We ran r2SCAN meta-GGA on CaTlSbI4Br2 in C2 and found that its mean bond length between the I site and its 2 nearest neighbours is 3.089 Å.